Relaxed structures from a DFT study of these cases:
- Mg on Ga's site with added H near the interface of Al2O3 on GaN(0001)
- Mg on Ga's site near the interface of Al2O3 on GaN(0001)

They can include metastable forms and reference structures, such as a clean host or a free molecule. Learned potentials proposed many of the starting structures, and made any amorphous part.

A periodic cell (Al52Ga74H4MgN75O79, charge -1), relaxed in HSE06:
285
Lattice="11.4785 0 0 -0.4415 11.47 0 -0.3313 -0.3754 23.6772" pbc="T T T"
N 7.862 5.5 0.035
N 0.793 10.09 0.034
N 8.743 2.459 0.114
N 2.527 4.006 0.077
N 10.957 4.786 0.119
N 6.961 8.558 0.146
N 6.54 0.176 0.235
N 0.337 1.692 0.191
N 4.749 6.268 0.166
N 3.907 9.368 0.181
N 1.683 7.066 0.253
N 10.047 7.836 0.285
N 9.155 10.893 0.274
Ga 5.16 1.486 0.68
Ga 2.158 2.196 0.71
Ga 7.357 3.742 0.679
Ga 2.546 10.629 0.745
Ga 10.478 3.013 0.778
Ga 4.311 4.474 0.757
Ga 1.225 5.246 0.805
Ga 9.579 6.007 0.803
Ga 6.557 6.754 0.776
Ga 3.481 7.577 0.822
Ga 5.668 9.831 0.832
Ga 10.965 11.341 0.799
Ga 8.303 0.732 0.857
Ga 0.342 8.36 0.852
Ga 8.685 9.087 0.883
N 5.187 1.448 2.663
N 2.114 2.203 2.673
N 10.502 2.978 2.723
N 7.395 3.732 2.672
N 4.308 4.495 2.713
N 1.228 5.259 2.735
N 9.612 6.013 2.74
N 6.534 6.791 2.729
N 3.445 7.568 2.747
N 2.547 10.628 2.696
N 10.949 11.384 2.729
N 8.288 0.697 2.779
N 0.354 8.335 2.777
N 8.717 9.101 2.795
N 5.647 9.86 2.762
Ga 3.433 0.936 3.35
Ga 5.64 3.22 3.338
Ga 6.509 0.188 3.372
Ga 0.353 1.7 3.367
Ga 8.728 2.489 3.375
Ga 2.547 3.979 3.369
Ga 10.944 4.758 3.393
Ga 7.845 5.503 3.366
Ga 4.765 6.28 3.366
Ga 1.681 7.04 3.413
Ga 10.048 7.805 3.409
Ga 6.959 8.574 3.412
Ga 3.865 9.36 3.378
Ga 0.798 10.127 3.419
Ga 9.183 10.885 3.404
N 6.52 0.185 5.32
N 3.441 0.946 5.304
N 0.342 1.714 5.319
N 8.739 2.471 5.329
N 5.646 3.224 5.295
N 2.548 3.966 5.322
N 10.943 4.755 5.343
N 7.842 5.502 5.314
N 4.779 6.286 5.314
N 1.728 6.982 5.317
N 9.978 7.787 5.314
N 3.864 9.358 5.325
N 0.804 10.195 5.319
N 9.184 10.885 5.348
N 6.949 8.596 5.35
Ga 4.315 4.502 5.924
Ga 6.54 6.796 5.949
Ga 3.428 7.556 5.946
Ga -0.074 -0.08 5.985
Ga 8.293 0.679 5.962
Ga 5.19 1.452 5.951
Ga 2.106 2.194 5.972
Ga 10.51 2.976 5.979
Ga 7.405 3.737 5.953
Ga 1.239 5.268 5.979
Ga 9.606 6.039 5.959
Mg 0.346 8.324 5.977
Ga 8.746 9.081 5.968
Ga 5.624 9.871 5.96
Ga 2.532 10.636 5.969
N 8.293 0.672 7.918
N 5.177 1.454 7.901
N 2.099 2.199 7.938
N 10.519 2.956 7.944
N 7.413 3.74 7.905
N 4.314 4.512 7.873
N 9.606 6.021 7.92
N 6.544 6.814 7.898
N 3.432 7.573 7.907
N 8.762 9.093 7.928
N 5.631 9.884 7.911
N 2.535 10.633 7.928
N -0.074 -0.089 7.953
N 1.221 5.257 7.965
N 0.349 8.314 8.027
Ga 8.739 2.456 8.535
Ga 5.634 3.237 8.502
Ga 2.569 3.98 8.538
Ga 4.769 6.303 8.485
Ga 6.981 8.619 8.509
Ga 3.859 9.364 8.534
Ga 6.513 0.203 8.551
Ga 3.422 0.929 8.581
Ga 0.35 1.67 8.623
Ga 10.908 4.755 8.571
Ga 7.848 5.531 8.553
Ga 1.668 7.066 8.574
Ga 10.081 7.794 8.583
Ga 0.788 10.072 8.613
Ga 9.199 10.878 8.57
N 5.631 3.259 10.432
N 4.785 6.321 10.414
N 6.989 8.67 10.447
N 6.489 0.252 10.504
N 3.401 0.931 10.544
N 8.74 2.461 10.476
N 2.601 3.977 10.507
N 7.814 5.534 10.521
N 3.853 9.379 10.484
N 9.219 10.889 10.526
N 0.345 1.642 10.63
N 10.876 4.748 10.555
N 1.706 7.024 10.58
N 10.06 7.753 10.555
N 0.807 10.032 10.597
Ga 7.391 3.722 11.047
Ga 1.225 5.218 11.002
Ga 10.474 2.935 11.134
Ga 4.376 4.56 11.067
Ga 6.515 6.874 11.062
Ga 3.492 7.588 11.082
Ga 8.775 9.112 11.087
Ga 5.632 9.924 11.052
Ga 8.284 0.676 11.162
Ga 5.149 1.525 11.162
Ga 2.123 2.218 11.202
Ga 0.341 8.239 11.234
Ga 2.54 10.619 11.21
Ga 9.534 6.023 11.267
Ga -0.508 11.275 11.293
H 8.323 0.652 12.704
O 1.09 5.029 12.838
O 6.592 7.388 12.832
O 4.808 1.935 12.939
O 7.313 3.38 12.876
O 4.753 4.774 12.924
O 3.893 7.511 12.887
O 9.075 8.974 12.925
O 5.343 9.991 12.875
O 1.837 2.462 13.05
O 10.39 3.006 13.081
O 9.032 6.138 13.139
O -0.246 10.719 13.101
O 2.565 10.848 13.107
O 0.224 7.862 13.169
Al 5.598 3.308 13.74
Al 8.149 7.678 13.656
Al 0.504 3.59 13.783
Al 5.305 8.377 13.798
Al 8.72 2.905 13.88
Al 4.027 6.077 13.914
Al 0.829 6.381 13.931
Al 4.179 10.88 13.931
Al 10.575 9.212 14.056
Al 1.13 11.149 14.308
Al 2.827 2.41 14.54
O 8.646 1.335 14.751
O -0.298 5.244 14.828
O 2.423 6.206 14.756
Al 9.331 5.741 14.914
O 6.971 8.618 14.851
O 5.517 0.469 15.012
O 4.114 3.586 15.01
O 4.261 9.415 14.973
O 5.086 6.859 15.058
O 9.637 7.626 15.109
O 0.408 0.796 15.167
O 3.021 0.768 15.246
O 6.645 2.978 15.227
O 8.967 4.021 15.18
O 0.713 9.643 15.242
O 9.447 10.249 15.216
Al 10.139 0.505 15.36
O 1.339 3.157 15.363
Al 7.011 1.173 15.582
O 7.523 5.94 15.672
Al 7.968 9.636 15.933
Al 6.501 7.323 16.12
Al 7.46 4.219 16.292
Al 4.486 0.842 16.5
Al 2.416 6.486 16.506
O 7.251 11.088 16.542
Al 0.617 1.968 16.632
Al -0.167 5.056 16.625
Al 4.347 3.956 16.735
Al 4.066 9.153 16.659
O 10.322 1.434 16.837
O 2.577 8.215 16.84
O 0.75 6.472 16.913
Al 0.974 9.11 16.891
O 9.728 5.824 16.962
Al 9.616 7.608 17.021
O 7.969 8.278 17.082
O 6.144 1.428 17.199
O 3.817 2.367 17.305
O 5.324 8.052 17.349
O 5.923 4.511 17.381
O 3.236 5.218 17.412
O 10.769 8.895 17.44
O -0.031 3.545 17.507
O 3.97 10.749 17.456
O 8.506 3.817 17.773
Al 9.568 2.46 18.021
Al 7.149 0.358 18.063
O 1.485 1.39 18.118
O 1.55 9.858 18.476
O 8.494 1.182 18.744
Al 9.063 5.356 18.697
Al 3.319 2.332 18.999
O 9.695 7.217 18.999
Al 5.066 7.682 19.065
Al 10.269 9.303 19.122
Al 1.525 -0.017 19.208
Al 5.894 4.643 19.209
O 5.903 10.794 19.241
O 2.134 3.68 19.343
O -0.638 11.019 19.319
Al 0.309 3.465 19.383
O 10.71 4.959 19.443
Al 2.928 5.323 19.374
O 4.647 6.015 19.417
O 3.739 8.815 19.416
O 8.677 10.12 19.354
Al 4.083 10.653 19.353
O 10.556 2.197 19.504
O 1.675 6.645 19.464
O 3.389 0.605 19.593
Al 9.853 0.502 19.677
O 4.813 3.28 19.684
O 7.539 5.205 19.707
Al 1.936 8.449 19.652
Al -0.198 6.664 19.811
O 6.489 8.102 19.938
Al 7.108 9.69 19.867
O 0.111 8.498 20.077
O 1.579 -0.278 21.134
O 6.734 2.105 21.349
O 0.539 3.63 21.305
O 3.051 5.132 21.299
O 3.97 10.623 21.314
O 9.309 0.63 21.407
O 3.399 2.286 21.537
O 5.807 4.782 21.528
O 10.776 6.316 21.549
O 2.036 8.658 21.466
Al 5.242 2.951 21.574
O 8.965 3.859 21.584
O 7.239 9.759 21.632
Al 3.16 0.456 21.681
Al 7.605 5.134 21.661
O 8.019 6.925 21.722
O 4.824 7.645 21.737
O 10.024 9.264 21.731
Al 0.475 9.597 21.772
Al 8.345 2.139 21.909
Al 2.235 3.646 21.871
Al 10.609 4.52 21.921
Al 6.628 8.071 21.893
Al 4.477 5.899 21.987
Al 3.66 9.007 22.01
Al 9.628 7.527 22.142
Al 8.762 10.478 22.138
H 6.246 -0.231 22.894
H -0.014 1.301 22.85
H 1.343 6.721 22.913
N 3.094 0.516 23.648
N 5.258 2.87 23.65

A periodic cell (Al52Ga74H4MgN75O79, net moment 1 μB), relaxed in HSE06:
285
Lattice="11.4785 0 0 -0.4415 11.47 0 -0.3313 -0.3754 23.6772" pbc="T T T"
N 7.86 5.499 0.038
N 0.793 10.089 0.036
N 8.741 2.459 0.114
N 2.526 4.006 0.075
N 10.954 4.786 0.115
N 6.961 8.557 0.149
N 6.539 0.175 0.234
N 0.337 1.692 0.19
N 4.748 6.268 0.166
N 3.907 9.368 0.179
N 1.682 7.066 0.255
N 10.046 7.835 0.289
N 9.154 10.892 0.274
Ga 5.16 1.486 0.671
Ga 2.158 2.196 0.699
Ga 7.354 3.74 0.671
Ga 4.31 4.473 0.747
Ga 2.547 10.63 0.735
Ga 8.302 0.732 0.849
Ga 10.476 3.012 0.768
Ga 1.222 5.244 0.792
Ga 9.577 6.004 0.794
Ga 6.556 6.753 0.768
Ga 3.482 7.578 0.811
Ga 0.341 8.36 0.842
Ga 5.668 9.831 0.823
Ga 10.965 11.341 0.791
Ga 8.684 9.087 0.876
N 5.187 1.447 2.662
N 2.114 2.203 2.671
N 10.502 2.975 2.72
N 7.395 3.73 2.672
N 4.306 4.494 2.712
N 1.226 5.258 2.731
N 9.61 6.01 2.739
N 6.533 6.79 2.729
N 3.445 7.568 2.744
N 2.549 10.628 2.695
N 10.951 11.382 2.728
N 8.29 0.694 2.777
N 0.355 8.333 2.778
N 8.719 9.099 2.795
N 5.649 9.859 2.761
Ga 3.435 0.938 3.341
Ga 5.64 3.219 3.329
Ga 6.51 0.189 3.365
Ga 0.353 1.699 3.358
Ga 8.727 2.487 3.368
Ga 2.547 3.977 3.357
Ga 10.941 4.753 3.383
Ga 7.842 5.499 3.357
Ga 4.764 6.277 3.354
Ga 1.683 7.036 3.392
Ga 10.046 7.799 3.396
Ga 6.959 8.572 3.403
Ga 3.868 9.361 3.368
Ga 0.802 10.129 3.408
Ga 9.183 10.885 3.396
N 6.521 0.187 5.316
N 3.441 0.953 5.3
N 0.342 1.711 5.316
N 8.738 2.47 5.326
N 5.642 3.228 5.292
N 2.544 3.972 5.317
N 10.939 4.751 5.339
N 7.834 5.502 5.309
N 4.771 6.288 5.309
N 1.735 6.973 5.307
N 9.977 7.78 5.307
N 6.952 8.594 5.346
N 3.866 9.362 5.322
N 0.809 10.195 5.313
N 9.187 10.883 5.345
Ga 4.312 4.503 5.927
Ga -0.079 -0.078 5.991
Ga 8.292 0.681 5.963
Ga 5.19 1.455 5.952
Ga 2.101 2.196 5.976
Ga 10.503 2.972 5.982
Ga 7.401 3.736 5.954
Ga 1.224 5.261 5.991
Ga 9.596 6.036 5.964
Ga 6.537 6.801 5.952
Ga 3.432 7.57 5.955
Mg 0.336 8.334 5.983
Ga 8.745 9.088 5.973
Ga 5.628 9.879 5.962
Ga 2.533 10.646 5.973
N 8.296 0.67 7.915
N 5.178 1.453 7.897
N 2.098 2.2 7.936
N 10.519 2.953 7.941
N 7.414 3.739 7.902
N 4.313 4.513 7.87
N 9.605 6.02 7.918
N 6.544 6.814 7.894
N 3.43 7.575 7.904
N 8.765 9.091 7.925
N 5.633 9.884 7.907
N 2.536 10.634 7.925
N -0.071 -0.092 7.95
N 1.218 5.258 7.962
N 0.35 8.312 8.02
Ga 8.739 2.453 8.541
Ga 5.636 3.236 8.506
Ga 2.571 3.979 8.547
Ga 4.77 6.301 8.492
Ga 6.982 8.617 8.517
Ga 3.862 9.365 8.542
Ga 6.515 0.203 8.556
Ga 3.425 0.93 8.588
Ga 0.351 1.668 8.633
Ga 10.906 4.751 8.581
Ga 7.847 5.527 8.561
Ga 1.67 7.064 8.587
Ga 10.082 7.789 8.594
Ga 0.792 10.07 8.623
Ga 9.201 10.877 8.578
N 5.632 3.259 10.43
N 4.787 6.321 10.414
N 6.99 8.67 10.447
N 6.491 0.251 10.501
N 3.401 0.93 10.542
N 8.742 2.458 10.475
N 2.602 3.977 10.507
N 7.815 5.533 10.521
N 3.854 9.379 10.483
N 9.222 10.887 10.526
N 0.347 1.641 10.63
N 10.877 4.746 10.556
N 1.708 7.024 10.579
N 10.063 7.75 10.555
N 0.809 10.029 10.597
Ga 1.225 5.217 11.011
Ga 10.475 2.933 11.144
Ga 7.392 3.721 11.052
Ga 4.378 4.559 11.074
Ga 6.516 6.874 11.071
Ga 3.494 7.589 11.089
Ga 8.776 9.111 11.096
Ga 5.633 9.925 11.06
Ga 8.285 0.675 11.167
Ga 5.151 1.525 11.165
Ga 2.125 2.217 11.21
Ga 0.341 8.238 11.247
Ga 2.541 10.618 11.217
Ga 9.534 6.023 11.278
Ga -0.506 11.274 11.302
H 8.324 0.64 12.707
O 1.091 5.031 12.841
O 6.597 7.393 12.834
O 4.807 1.938 12.936
O 7.316 3.375 12.874
O 4.761 4.776 12.923
O 3.898 7.511 12.887
O 9.08 8.972 12.927
O 5.341 9.995 12.877
O 1.837 2.464 13.05
O 10.39 3.008 13.081
O 9.035 6.137 13.14
O -0.244 10.72 13.102
O 2.565 10.844 13.104
O 0.227 7.859 13.168
Al 5.6 3.306 13.745
Al 8.153 7.679 13.666
Al 0.503 3.594 13.792
Al 5.308 8.382 13.806
Al 8.72 2.906 13.887
Al 4.033 6.077 13.917
Al 0.834 6.382 13.94
Al 4.176 10.886 13.938
Al 10.578 9.213 14.067
Al 1.133 11.146 14.316
Al 2.828 2.407 14.542
O 8.651 1.333 14.751
O -0.293 5.239 14.829
O 2.431 6.204 14.756
Al 9.335 5.74 14.918
O 6.973 8.622 14.854
O 5.524 0.473 15.011
O 4.117 3.586 15.005
O 4.263 9.419 14.975
O 5.09 6.863 15.059
O 9.639 7.626 15.107
O 0.415 0.79 15.181
O 3.031 0.759 15.236
O 6.653 2.979 15.224
O 8.97 4.023 15.183
O 0.711 9.633 15.24
O 9.449 10.251 15.22
Al 10.143 0.507 15.369
O 1.344 3.153 15.363
Al 7.018 1.173 15.585
O 7.528 5.944 15.67
Al 7.969 9.64 15.938
Al 6.505 7.326 16.125
Al 7.461 4.223 16.292
Al 4.494 0.843 16.499
Al 2.423 6.492 16.505
O 7.255 11.093 16.547
Al 0.62 1.977 16.64
Al -0.159 5.066 16.63
Al 4.345 3.957 16.732
Al 4.071 9.158 16.662
O 10.324 1.45 16.839
O 2.586 8.218 16.843
O 0.75 6.496 16.894
Al 0.974 9.096 16.891
O 9.732 5.826 16.964
Al 9.616 7.609 17.023
O 7.97 8.28 17.084
O 6.146 1.433 17.2
O 3.815 2.367 17.296
O 5.92 4.515 17.375
O 3.231 5.216 17.413
O 5.327 8.055 17.351
O 10.767 8.897 17.44
O -0.012 3.56 17.513
O 3.974 10.753 17.459
O 8.504 3.822 17.775
Al 9.557 2.46 18.027
Al 7.146 0.361 18.067
O 1.496 1.4 18.129
O 1.549 9.855 18.475
O 8.492 1.181 18.75
Al 9.061 5.358 18.699
Al 3.302 2.326 18.984
O 9.695 7.216 19.003
Al 5.066 7.682 19.066
Al 10.271 9.308 19.119
Al 1.527 -0.02 19.208
Al 5.89 4.641 19.201
O 5.904 10.794 19.245
O -0.636 11.024 19.315
Al 0.308 3.467 19.383
O 2.133 3.681 19.355
Al 2.926 5.324 19.374
O 4.646 6.015 19.42
O 3.74 8.816 19.425
O 8.681 10.121 19.366
Al 4.086 10.654 19.355
O 10.553 2.2 19.503
O 10.704 4.958 19.457
O 1.67 6.646 19.46
O 3.389 0.604 19.599
Al 9.855 0.504 19.68
O 4.807 3.278 19.678
O 7.534 5.205 19.707
Al 1.936 8.449 19.651
Al -0.201 6.667 19.815
O 6.49 8.102 19.942
Al 7.109 9.691 19.868
O 0.109 8.502 20.082
O 1.578 -0.281 21.137
O 0.535 3.623 21.309
O 3.046 5.137 21.302
O 3.973 10.624 21.319
O 9.312 0.633 21.411
O 6.73 2.099 21.353
O 3.402 2.286 21.545
O 5.804 4.778 21.533
O 2.035 8.654 21.469
Al 5.237 2.949 21.559
O 8.959 3.859 21.585
O 10.779 6.319 21.556
O 7.237 9.759 21.636
Al 3.161 0.457 21.673
Al 7.6 5.132 21.651
O 8.018 6.923 21.727
O 4.826 7.644 21.742
O 10.025 9.263 21.741
Al 0.474 9.594 21.766
Al 8.343 2.138 21.904
Al 2.234 3.645 21.86
Al 10.605 4.52 21.908
Al 6.628 8.07 21.889
Al 4.477 5.898 21.982
Al 3.661 9.007 22.002
Al 9.627 7.527 22.141
Al 8.762 10.478 22.134
H -0.016 1.3 22.849
H 6.245 -0.231 22.893
H 1.341 6.722 22.914
N 3.093 0.515 23.648
N 5.257 2.869 23.653

A periodic cell (Al52Ga74H4MgN75O79, net moment 1 μB), relaxed in HSE06:
285
Lattice="11.4785 0 0 -0.4415 11.47 0 -0.3313 -0.3754 23.6772" pbc="T T T"
N 7.86 5.501 0.04
N 0.792 10.088 0.045
N 8.74 2.46 0.115
N 2.525 4.008 0.077
N 10.954 4.788 0.125
N 6.538 0.176 0.234
N 0.335 1.692 0.194
N 4.747 6.269 0.17
N 6.96 8.558 0.151
N 3.903 9.367 0.185
N 1.679 7.068 0.266
N 10.047 7.837 0.297
N 9.154 10.893 0.28
Ga 5.159 1.487 0.673
Ga 2.157 2.197 0.703
Ga 7.354 3.742 0.674
Ga 2.545 10.63 0.744
Ga 10.474 3.013 0.774
Ga 4.309 4.473 0.752
Ga 1.224 5.246 0.804
Ga 9.576 6.006 0.803
Ga 6.555 6.754 0.772
Ga 3.479 7.577 0.822
Ga 5.666 9.832 0.828
Ga 10.964 11.342 0.799
Ga 8.299 0.734 0.852
Ga 0.34 8.362 0.86
Ga 8.682 9.088 0.884
N 5.185 1.448 2.662
N 2.112 2.204 2.672
N 10.499 2.979 2.723
N 7.393 3.732 2.672
N 4.306 4.494 2.713
N 1.227 5.261 2.742
N 9.609 6.014 2.748
N 6.532 6.791 2.731
N 2.543 10.629 2.703
N 10.948 11.385 2.736
N 8.286 0.697 2.778
N 3.441 7.567 2.755
N 0.351 8.335 2.8
N 8.715 9.1 2.803
N 5.644 9.861 2.762
Ga 3.433 0.941 3.342
Ga 5.639 3.22 3.33
Ga 6.506 0.19 3.366
Ga 0.351 1.705 3.359
Ga 8.725 2.489 3.369
Ga 2.548 3.977 3.362
Ga 10.941 4.756 3.388
Ga 7.839 5.5 3.36
Ga 4.765 6.277 3.359
Ga 1.683 7.036 3.41
Ga 10.038 7.803 3.405
Ga 6.951 8.574 3.405
Ga 3.865 9.361 3.373
Ga 0.797 10.136 3.415
Ga 9.178 10.888 3.398
N 6.517 0.185 5.317
N 3.44 0.949 5.301
N 0.34 1.718 5.317
N 8.737 2.472 5.327
N 5.643 3.225 5.292
N 2.547 3.966 5.32
N 10.941 4.756 5.343
N 7.837 5.501 5.311
N 4.777 6.284 5.313
N 1.726 6.983 5.34
N 9.971 7.786 5.334
N 6.943 8.595 5.348
N 3.861 9.358 5.326
N 0.802 10.2 5.338
N 9.181 10.886 5.348
Ga 5.19 1.454 5.944
Ga 7.401 3.734 5.947
Ga 4.315 4.5 5.919
Ga 6.537 6.795 5.943
Ga 3.44 7.556 5.94
Mg 0.34 8.328 5.87
Ga -0.086 -0.065 5.977
Ga 8.288 0.683 5.957
Ga 2.105 2.195 5.966
Ga 10.504 2.975 5.973
Ga 1.236 5.253 5.975
Ga 9.596 6.025 5.952
Ga 8.728 9.09 5.96
Ga 5.623 9.875 5.953
Ga 2.543 10.645 5.96
N -0.081 -0.082 7.948
N 8.291 0.672 7.915
N 5.178 1.454 7.895
N 2.096 2.196 7.935
N 10.515 2.958 7.941
N 7.411 3.737 7.902
N 4.313 4.511 7.87
N 9.6 6.012 7.917
N 6.546 6.814 7.895
N 3.436 7.573 7.903
N 8.753 9.098 7.923
N 5.626 9.886 7.906
N 2.541 10.637 7.923
N 1.218 5.25 7.962
N 0.346 8.313 8.147
Ga 8.735 2.454 8.535
Ga 5.633 3.235 8.502
Ga 2.575 3.969 8.539
Ga 4.779 6.296 8.485
Ga 6.965 8.62 8.51
Ga 3.864 9.366 8.537
Ga 6.511 0.205 8.551
Ga 3.43 0.94 8.58
Ga 0.345 1.683 8.624
Ga 10.904 4.749 8.578
Ga 7.835 5.519 8.554
Ga 1.728 7.008 8.59
Ga 9.993 7.77 8.588
Ga 0.806 10.157 8.617
Ga 9.19 10.884 8.572
N 5.63 3.256 10.429
N 4.786 6.318 10.412
N 6.987 8.669 10.445
N 6.486 0.251 10.501
N 3.398 0.927 10.538
N 8.74 2.459 10.474
N 2.602 3.974 10.504
N 7.814 5.533 10.52
N 10.066 7.754 10.542
N 3.853 9.376 10.479
N 9.217 10.888 10.523
N 0.344 1.638 10.626
N 10.876 4.745 10.556
N 1.706 7.022 10.57
N 0.803 10.02 10.58
Ga 7.389 3.718 11.049
Ga 1.223 5.205 11.009
Ga 10.472 2.93 11.143
Ga 4.378 4.556 11.072
Ga 6.515 6.872 11.068
Ga 3.503 7.588 11.087
Ga 8.765 9.119 11.092
Ga 5.631 9.927 11.06
Ga 8.279 0.678 11.165
Ga 5.148 1.524 11.165
Ga 2.123 2.214 11.203
Ga 2.55 10.616 11.211
Ga 9.532 6.011 11.277
Ga 0.341 8.232 11.252
Ga -0.517 11.278 11.297
H 8.326 0.634 12.705
O 1.096 5.027 12.839
O 6.594 7.393 12.831
O 4.794 1.938 12.938
O 7.313 3.37 12.871
O 4.761 4.775 12.921
O 3.893 7.512 12.885
O 9.086 8.958 12.915
O 5.332 9.999 12.876
O 1.838 2.457 13.042
O 10.392 3.005 13.08
O 9.039 6.136 13.135
O -0.236 10.703 13.085
O 2.56 10.834 13.094
O 0.231 7.848 13.156
Al 5.599 3.304 13.746
Al 8.15 7.674 13.664
Al 0.509 3.586 13.79
Al 5.305 8.388 13.806
Al 8.718 2.905 13.886
Al 4.037 6.077 13.914
Al 0.839 6.374 13.942
Al 4.167 10.894 13.943
Al 10.576 9.202 14.07
Al 1.133 11.134 14.31
Al 2.841 2.395 14.526
O 8.654 1.332 14.747
O -0.287 5.233 14.829
O 2.435 6.2 14.753
O 6.974 8.625 14.847
Al 9.34 5.74 14.919
O 5.532 0.474 15.01
O 4.122 3.579 15.004
O 4.262 9.423 14.976
O 5.091 6.868 15.055
O 9.645 7.629 15.1
O 3.044 0.742 15.218
O 0.418 0.779 15.172
O 6.657 2.978 15.222
O 8.969 4.025 15.178
O 0.706 9.619 15.23
O 9.446 10.252 15.205
Al 10.145 0.507 15.366
O 1.356 3.138 15.353
Al 7.024 1.174 15.586
O 7.528 5.947 15.662
Al 7.971 9.641 15.933
Al 6.506 7.329 16.123
Al 7.461 4.225 16.289
Al 4.502 0.841 16.501
Al 2.428 6.494 16.502
O 7.262 11.094 16.546
Al 0.627 1.976 16.635
Al -0.155 5.075 16.633
Al 4.344 3.954 16.732
Al 4.074 9.16 16.664
O 10.329 1.458 16.829
O 2.591 8.219 16.836
O 0.748 6.515 16.876
Al 0.971 9.082 16.886
O 9.732 5.828 16.953
Al 9.615 7.61 17.026
O 7.97 8.279 17.076
O 6.153 1.433 17.2
O 3.818 2.362 17.294
O 5.921 4.515 17.372
O 3.228 5.213 17.408
O 5.329 8.056 17.35
O 10.761 8.904 17.436
O 0.003 3.564 17.505
O 3.979 10.754 17.461
O 8.509 3.824 17.769
Al 9.56 2.461 18.023
Al 7.151 0.359 18.069
O 1.5 1.392 18.118
O 1.545 9.849 18.469
O 8.499 1.182 18.746
Al 9.061 5.359 18.698
Al 3.308 2.326 18.986
O 9.693 7.214 18.993
Al 5.067 7.684 19.067
Al 10.274 9.315 19.118
Al 1.531 -0.022 19.203
Al 5.891 4.643 19.202
O 5.908 10.795 19.247
O -0.634 11.028 19.313
Al 0.31 3.474 19.382
O 2.136 3.68 19.351
O 10.709 4.964 19.441
Al 2.927 5.324 19.376
O 4.645 6.015 19.413
O 3.739 8.816 19.42
O 8.682 10.122 19.364
Al 4.089 10.654 19.36
O 10.559 2.205 19.497
O 1.668 6.646 19.454
O 3.389 0.602 19.597
Al 9.859 0.509 19.682
O 4.809 3.279 19.677
O 7.536 5.205 19.706
Al 1.934 8.449 19.652
Al -0.204 6.668 19.816
O 6.49 8.103 19.942
Al 7.112 9.691 19.872
O 0.105 8.5 20.079
O 1.579 -0.284 21.136
O 6.732 2.104 21.35
O 0.535 3.633 21.307
O 3.047 5.138 21.3
O 3.971 10.622 21.32
O 9.314 0.634 21.411
O 3.4 2.286 21.543
O 5.804 4.782 21.531
O 2.033 8.652 21.469
Al 5.239 2.95 21.564
O 8.963 3.861 21.586
O 10.773 6.318 21.555
O 7.241 9.76 21.638
Al 3.159 0.456 21.678
Al 7.602 5.134 21.656
O 8.019 6.925 21.729
O 4.824 7.645 21.742
O 10.028 9.265 21.745
Al 0.474 9.594 21.775
Al 8.343 2.14 21.908
Al 2.234 3.647 21.865
Al 10.606 4.521 21.922
Al 6.628 8.071 21.893
Al 4.476 5.899 21.988
Al 3.658 9.005 22.009
Al 9.628 7.529 22.15
Al 8.764 10.48 22.14
H 6.244 -0.232 22.893
H -0.019 1.299 22.853
H 1.335 6.728 22.926
N 3.091 0.515 23.65
N 5.257 2.87 23.651
